| formula | theory | magnitude of the dipole moment [D] |
|---|---|---|
| gaseous Sc(N(CH3)2)2Br | ωB97X-D3(BJ) | 3.53 |
| gaseous Ir(NH2)2F4 | ωB97X-D3(BJ) | 0.01 |